DFT results

Q: What does ωB97M-V/SMD//B3LYP-D4 give for the first transition state in the aqueous cleavage of the Si-Si bond of Si(OH)3-SiH3 (a cluster model of silicon) by F⁻ with NH4⁺ (3 further explicit waters, etchant at 1 mol/L, its parts already together, associative path; at this point: Si-F forms)?
A: The Si-Si Wiberg bond order (bond to the leaving group) is 0.90, the IAO partial charge of the central Si is 1.55 e, the net atomic charge of the leaving Si from IAO population analysis is 0.30 e and the Wiberg bond index (WBI) for the incipient Si–F bond is 0.08.

Q: What does rev-vdW-DF2 give for CH3C(CH2)OH* → CH2C(CH2)OH* + H* on Cu(111) (remark: not checked against measurements)?
A: The reaction energy relative to isolated adsorbed species, without coadsorbate interactions is 0.43 eV.

Task: estimate the HSE06 ΔSCF on r²SCAN+rVV10 geometries result for a surface Al atom (bonded to 3 O, and to O of the adsorbate; 0.3 Å above the adsorbate-free surface's top heavy atom) beside intact adsorbed acetylacetone (enol) on bare α-Al2O3(0001) (coverage 0.73 per nm²) (remark: at best metastable, as a reacted form is lower).
Answer: Al 2p3/2 CLS relative to the substrate component 0.00 eV

Task: estimate the rev-vdW-DF2//r²SCAN+rVV10 result for the reaction SiHCl3(g) → SiCl3* + H* (dissociative adsorption) at two neighbouring rebonded atoms at a step's foot (bare Si and bare Si) on clean Si(001)-2×1 with rebonded SB steps (4.73 nm² cell) (remark: r2SCAN+rVV10 missed its lab check on barriers; a structure isn't fully relaxed; its electronic state is in doubt; the steps were kept buckled, though a level form with spins is lower in some methods).
Answer: ΔE‡ (from the adsorbed state) 0.10 eV, transition state energy with respect to the isolated reactants -0.37 eV, reverse barrier 2.05 eV and overall barrier height, largest energy difference between any state and a later, higher one 0.10 eV

Q: What does TASK give for the Si_C defect near the polar-face SiO2/4H-SiC interface (3.8 Å into the 4H-SiC from interface 1, the Si face, (0001), of 4H-SiC against SiO2, at a site bonded to 4 Si) (remark: one site in one model; one charge is only metastable; the same calculation in HSE06 missed its lab check)?
A: The position of the +2/+1 charge transition level relative to the valence-band maximum of 4H-SiC is -0.40 eV.

Q: What does GGA-PBEsol give for Ni migration by the interstitial mechanism in wurtzite AlN [P63mc] (path: the lowest for long-range travel within one plane, charge +2) (remark: the supercell may bias an open shell's anisotropy; not checked against measurements)?
A: The ∂E_m/∂ε_biax in the (001) plane, tensile strain positive is 36 meV/%, the min. dE_m/dε over orientations (uniaxial stress ∥ [100], tensile ε > 0) is 9 meV/% and the (∂E_m/∂ε)_max over orientations, uniaxial stress along [100], tension positive is 21 meV/%.

Task: estimate the HSE result for Al on C's site next to As on C's site in C [Fd-3m] (in its lowest form at each charge) (remark: the pair may not be bound).
Answer: ε(+1/0) − E_VBM at ΔV/V = -1.5% (hydrostatic) 1.187 eV, ε(+1/0) − E_VBM at ΔV/V = +1.5% (hydrostatic) 1.057 eV, E_v-referenced +1/0 charge-state transition energy at -2% biaxial strain in the (001) plane, most favourable orientation 1.145 eV, E_v-referenced +1/0 charge-state transition energy at +2% biaxial strain in the (001) plane, most favourable orientation 0.738 eV, defect level E(+1/0) − E_v in the most stable orientation, uniaxially stressed along [110] to -1% strain 1.172 eV and defect level E(+1/0) − E_v in the most stable orientation, uniaxially stressed along [110] to +1% strain 1.079 eV

Q: What does optB88-vdW//rev-vdW-DF2 give for the AlH2(acac) adsorbate on Ir(111) (acac: acetylacetonate) (remark: the same calculation in rev-vdW-DF2 missed its lab check; a bond is so stretched that an adsorbate may be little more than its pieces)?
A: The adsorption energy (negative values indicate binding) is -3.71 eV and the formation energy referenced to solid Al and gas-phase CH4, H2O and H2 is 0.18 eV.

Task: estimate the r²SCAN ΔSCF on r²SCAN+rVV10 geometries result for an N atom (in C6H6N; bonded to H and C, and to Y of the surface) of the adsorbed product of the step OH* + aniline → NHPh* + H2O on hydroxylated bixbyite Y2O3(111), with 3.1 bridging OH per nm² (coverage 0.52 per nm²) (remark: not checked against measurements; the product may have lower forms).
Answer: N 1s core-level shift (CLS) referenced to N bonded to 2 H and C in a free aniline molecule -3.80 eV, initial-state part of the N 1s shift (relative to N bonded to 2 H and C in gaseous aniline) -1.70 eV and final-state (screening) part of the N 1s shift (relative to N bonded to 2 H and C in gaseous aniline) -2.10 eV

Task: estimate the r²SCAN result for wolfram (W) [Im-3m] (in shear on (123) along [-1-11], other stresses relaxed).
Answer: E_strain at shear strain γ = 19.2% 243.3 meV atom⁻¹ and E_strain at shear strain γ = 21% 275.4 meV atom⁻¹

Q: What does rev-vdW-DF2//r²SCAN+rVV10 give for the reaction RuCp2 → C10H9Ru* + H* (by C-H scission, and then H2O leaves to the gas, taking the surface's OH with it; RuCp2 = bis(cyclopentadienyl)ruthenium) on wurtzite-type CoO(0001) surface with a bridging OH coverage of 5.7 nm⁻² (model of the native oxide of Co) (1.40 nm² cell) (remark: not checked against measurements; this method nearly closes the oxide's gap)?
A: The reaction energy from the separated reactants to the adsorbed products is -0.47 eV, the reaction energy from the separated reactants to the separated products is 0.35 eV and the by-product desorption energy is 0.82 eV.

Task: estimate the r²SCAN+rVV10 result for the reaction Si-C + H2 → Si-H + H-C of one molecule with one Si-C bond in amorphous silicon oxycarbide with 9% C and no H (modelled as Si42C10O64) (at one 1.89 Å bond picked as typical, with the attacked Si bonded to 3 O and 1 C, and the leaving C to 4 Si at angles of 107°, 114° and 117° to the bond, with the molecule beside it, before it reacts) (remark: the glass is a bond-switching model).
Answer: distance between the attacked Si and the leaving C 1.89 angstrom, distance between the attacked Si and the attacking H of the molecule 3.76 angstrom, distance between the attacking H of the molecule and the transferred H 0.75 angstrom and d(C_leaving–H_transferred) 4.32 angstrom

Q: What does r²SCAN+rVV10 give for the reaction O-H* + Zr(NMe2)4 → O-Zr(NMe2)3* + HNMe2 (first ligand exchange) on hydroxylated monoclinic ZrO2(-111) with 4.5×10¹⁴ cm⁻² bridging OH groups (1.33 nm² cell)?
A: The ΔZPE‡ (transition state minus adsorbed state) is -0.13 eV, the ZPE correction to the transition state energy, referenced to the separated reactants is -0.05 eV, the zero-point correction to E_ads before reaction is 0.07 eV and the ZPE(separated products) − ZPE(separated reactants) is 0.02 eV.

Task: estimate the RPBE//rev-vdW-DF2 result for NH-precovered Ru(0001) (9.8 NH per nm²) with adsorbed NH2NH (1.02 nm² cell) (remark: the same calculation in rev-vdW-DF2 missed its lab check on clean surfaces; the layer rearranges into a higher form than its reference, and a lower one may exist).
Answer: E_f (vs. NH3(g), H2(g)) 3.00 eV and weakening of adsorption relative to the clean surface (positive if weaker) 1.92 eV

Q: What does ωB97M-V//ωB97X-D3(BJ) give for the gas-phase dissociative ionization e⁻ + Bi(NMe2)3 → Bi(NMe2)2 + NMe2⁺ + 2 e⁻ (remark: not checked against measurements; a ground state's spin is unsure; the ion is taken intact, though it has a lower isomer)?
A: The thermodynamic energy threshold E_thr at 0 K is 10.75 eV.

Q: What does PBEsol + defect scattering theory give for Re on Al's site in CuAl2 [I4/mcm] (remark: not checked against measurements)?
A: The direction-averaged residual resistivity per atomic percent in the dilute limit is 18.7 μΩ cm per at.%.

Q: What does LAK on r²SCAN geometries give for a Ga atom (bonded to 4 O at 1.82 to 1.87 Å) (the lower in coupling of 2 such) in amorphous InGaZnO4 with a low mass density of 4.75 g cm⁻³ (defect-free, quenched sample 5) (remark: such values missed their lab check; a learned potential made the glass)?
A: The ⁷¹Ga NMR quadrupolar coupling parameter C_Q is -12.7 MHz.

Task: estimate the LAK on r²SCAN geometries result for an O atom (bonded to 3 In and 1 Ga; 2.48 Å from the defect) at interstitial H (charge -1; as H on metal; nearest metals In at 1.8 Å, In at 2.0 Å, Ga at 2.8 Å, In at 3.1 Å and Zn at 3.2 Å) in a-In–Ga–Zn–O with cation ratio In:Ga:Zn = 2:2:1 (remark: such values missed their lab check; a learned potential made the glass; usually not the lowest form at this charge).
Answer: C_Q(¹⁷O) -2.74 MHz

Q: What does optB86b-vdW give for a bilayer of α-In2Se3-type Ga2Se3 (fourfold side down) sliding from AbBcA BcCaB to AbBcA CaAbC stacking (sites lettered from the bottom, anions in capitals) (remark: not checked against measurements; rough, as the gap is nearly or fully closed; sensitive to the choice of valence shells; a change to the β form may be easier than sliding)?
A: The sliding barrier (out of AbBcA BcCaB stacking) is 22.04 meV per unit cell, the sliding barrier per area (out of AbBcA BcCaB stacking) is 1.762 meV/Å² and the sliding barrier (out of AbBcA CaAbC stacking) is 12.64 meV per unit cell.

Task: estimate the PBE0-D3(BJ) result for the gas-phase reaction BH3(NH3) → BH3 + NH3.
Answer: interatomic distance from boron to the nitrogen atom of the leaving ligand in the reactant 1.637 angstrom, total Wiberg-Mayer bond order to the leaving ligand 0.74, relaxed force constant of the cleaved bond, before cleavage 195 N/m, net charge on the dissociating ligand in the undissociated reactant from Bader analysis 0.08 e and vertical bond dissociation energy, electronic energy only 205 kJ/mol

Q: What does ωB97X-D3(BJ) give for gaseous WCl(OH) (name: chloro(hydroxo)tungsten) (remark: a ground state's spin is unsure)?
A: The Hirshfeld charge of the tungsten atom is 0.21 e, the Hirshfeld charge of the chlorine atom is -0.14 e, the Hirshfeld partial charge of the OH fragment is -0.06 e, the Hirshfeld spin on W is 2.02, the Hirshfeld spin on Cl is 0.00 and the sum of Hirshfeld spin populations on O and H of the hydroxo ligand is -0.01.

Q: What does r²SCAN+rVV10 give for SF4 adsorbed on bare Mo(110) (coverage 0.89 per nm², intact) (remark: at best metastable, as a reacted form is lower in r2SCAN+rVV10)?
A: The slab deformation energy is 0.04 eV, the distortion energy of the adsorbate, E_dist,ads is 0.12 eV, the interaction energy between the distorted adsorbate and distorted surface is -0.56 eV, the nonlocal dispersion component of E_ads is -0.25 eV, the ΔZPE of adsorption is 0.00 eV and the highest adsorbate harmonic frequency is 822 cm-1.

Task: estimate the r²SCAN + a Boltzmann size-effect model result for YCo2Si2 [I4/mmm] ((100) top surface, current in that plane and perpendicular to [010], single crystal with fully diffuse surfaces) (remark: not checked against measurements; its bulk resistivity comes from a calculation that missed its lab check).
Answer: resistivity at 295 K for a film thickness of 5 nm 15.5 uOhm cm, resistivity at 295 K for a film thickness of 10 nm 11.8 uOhm cm and resistivity at 295 K for a film thickness of 20 nm 9.81 uOhm cm

Task: estimate the RPBE result for Cl substituting for Al at the coincidence interface of RuAl(110) with Ta-terminated WC-type TaN(0001) (one solute atom per 1.51 nm², matched at 6:10 surface cells, rotated by 24.7°, TaN strained by 1.6% and -0.5%) (remark: the same calculation in r2SCAN missed its lab check; an idealized interface, with no sites tried inside the TaN; the conductor would break within itself first).
Answer: Rice-Wang change in work of separation per solute atom, solute on the TaN fracture surface (negative if embrittling) -3.34 eV

Task: estimate the r²SCAN + Boltzmann transport with a constant mean free path result for ScRu2 [P63/mmc] (r2SCAN structure) (remark: this method missed its lab check; so anisotropic that a polycrystal's value can lie far from the mean).
Answer: apparent carrier conc. n_Hall at 295 K (from magnitude of avg. R_H) 6.08 ×10²² cm⁻³ and Hall mobility per nanometre of carrier mean free path (T = 295 K) 1.02 cm²/Vs

Q: What does B2GP-PLYP-D3(BJ)//ωB97X-D3(BJ) give for the reaction InH2(OH2)(g) + e⁻ → InH2⁺(g) + H2O(g) + 2e⁻ (remark: not checked against measurements)?
A: The thermodynamic energy threshold E_thr at 0 K is 6.98 eV.

Q: What does DD-PBE0 on HSE06 geometries give for the C interstitial in β-trisilicon tetranitride (charge 0, spin 1, about Cs symmetry) (remark: such values missed their lab check; not corrected for spin contamination; values under 150 MHz may be the supercell's)?
A: The D_SS is 41963 MHz and the absolute value of the rhombic ZFS parameter E (spin-spin part) is 108 MHz.

Q: What does B2GP-PLYP-D3(BJ)//ωB97X-D3(BJ) give for the gas-phase dissociation Ga(NCO) → Ga + NCO (remark: not checked against measurements)?
A: The bond cleavage energy at 0 K is 4.78 eV.

Task: estimate the transition-state theory on optB88-vdW//r²SCAN+rVV10 result for the reaction O-H* + MoO2Cl2 → O-MoO2Cl* + HCl at a full inhibitor layer of trimethoxy(propyl)silane (bound by Si(nPr)(OMe)3 + H* → SiC5H13O2* + CH4O; 2.8 per nm²), less one molecule per cell, on amorphous SiO2 with 4.1 OH per nm² (1.45 nm² cell, gas at 10 Pa) (remark: not checked against measurements; one patch of a glass that a learned potential made; the slab has a lower form; with estimated vibrations).
Answer: Arrhenius activation energy of the reaction from the adsorbed state at 400 °C 0.87 eV, log10(k/s⁻¹) from the adsorbed state at 400 °C 6.7, log10 of the rate constant of the reverse reaction in s⁻¹ at 400 °C 7.6, Arrhenius activation energy for desorption of the gaseous product at 400 °C 0.41 eV, decadic logarithm of the rate constant for release of the gaseous product from the surface in s⁻¹ at 400 °C 12.2 and log10 of the reactive sticking probability at 400 °C -3.9

Q: What does harmonic transition-state theory on RPBE//rev-vdW-DF2 give for the reaction SiI* → I* + Si* on Si-terminated ZrSi2(021) (axes c < a < b)?
A: The decadic logarithm of the forward rate coefficient in s⁻¹ at 200 °C is 5.6, the decadic logarithm of the forward rate coefficient in s⁻¹ at 300 °C is 6.8, the decadic logarithm of the forward rate coefficient in s⁻¹ at 400 °C is 7.6 and the log10 of the reverse rate constant in s⁻¹ at 300 °C, per site at unit coverages is 4.3.

Task: estimate the r²SCAN+rVV10 result for a Pca2_1 Hf0.5Zr0.5O2 (001) slab in vacuum (8 cation layers) (polar axis c, Hf and Zr in alternate planes, with 2 × (O replaced by 2 F) on each face per 26 Å² cell, faces named by its polarization as cut) (remark: not checked against measurements; the film left that phase as it relaxed, and what it became depends on the search).
Answer: distance between cation planes 7 and 8, counting from the positively polarised side 2.820 angstrom

Task: estimate the HSE result for the Cu interstitial in alpha-quartz germanium oxide (remark: a lower state may be missing; a less sure level; less sure for a partly filled d or f shell; the host's gap may be too narrow; this method missed its lab check).
Answer: (+1/+2) CTL above the VBM 2.11 eV and (+1/+2) CTL below the CBM 3.74 eV